When (CH3)3CNH2* → CH3C(CH2)(CH3)NH2* + H* on EtCp-precovered Ru(0001) (1.9 EtCp/nm²) (surface cell area 1.59 nm²) is calculated with harmonic transition-state theory on RPBE//rev-vdW-DF2 (remark: may be too fast, as any rise to the separated fragments isn't counted; the reactant is unbound in this method, so this means little), the log10 of the rate constant of the forward reaction in s⁻¹ at 200 °C is 3.8, the log10 of the rate constant of the forward reaction in s⁻¹ at 300 °C is 5.3 and the log10 of the rate constant of the forward reaction in s⁻¹ at 400 °C is 6.4.

We ran harmonic transition-state theory on optB88-vdW//rev-vdW-DF2 on the reaction MoOCl* → MoO* + Cl* on Mo(321) (remark: the same calculation in rev-vdW-DF2 missed its lab check on barriers) and found that its log10 of the rate constant of the forward reaction in s⁻¹ at 200 °C is 11.1, its log10 of the rate constant of the forward reaction in s⁻¹ at 300 °C is 11.4, its log10 of the rate constant of the forward reaction in s⁻¹ at 400 °C is 11.5 and its log10 of the reverse rate coefficient in s⁻¹ per surface site at 300 °C, for unit coverages of the reacting species is 7.7.